Hf₂SnO₆ (#13) | r2SCAN | net magnetic moment μ 0.00 μB/atom
La₂SeS₂ (#62), gap: G0W0, wavelength: 589, thickness: 500 | an independent-particle absorption spectrum (r2SCAN, shifted to G0W0's gap) | computed absorption onset relative to the band gap 0.57 eV | real refractive index (589 nm) 2.86 | 589 nm birefringence 0.075
Co2Rh2Pt (P41212) | r2SCAN | largest local moment 2.20 Bohr magnetons | magnetisation μ0M 1.14 T | Fermi-level spin polarization magnitude 15 % | energetic preference for ferromagnetism over the lowest-lying alternative ordering 124.7 meV per magnetic atom
CsVTcO₅ (#11) | r2SCAN+U | mass per unit volume 4.96 g/cm³ | signed distance to the hull of all other phases (positive above) 64 meV per atom